First-principles data

bare, unpassivated (100) TiN, surface Ti atom (bonded to 5 N, and to C of the adsorbate; 0.1 Å above the adsorbate-free surface's top heavy atom) beside intact adsorbed CH3, 0.86 nm⁻² coverage | r2SCAN ΔSCF on r2SCAN+rVV10 geometries (remark: its lab check passed, but had no case like this) | Ti 2p3/2 core-level shift with respect to the substrate line 0.42 eV | Ti 2p3/2 XPS shift due to initial-state effects, measured from the substrate's own peak 0.38 eV | final-state contribution to the Ti 2p3/2 core-level shift relative to the substrate peak 0.04 eV
bare (101) surface of anatase TiO$_2$, surface Ti atom (bonded to 5 O, and to F of the adsorbate; 0.8 Å below the adsorbate-free surface's top heavy atom) beside intact adsorbed HF, 0.86 nm⁻² coverage | PBEsol ΔSCF on r2SCAN+rVV10 geometries (remark: its lab check passed, but had no case like this; less sure for a transition metal in a compound) | Ti 2p3/2 core-level shift with respect to the substrate line 0.04 eV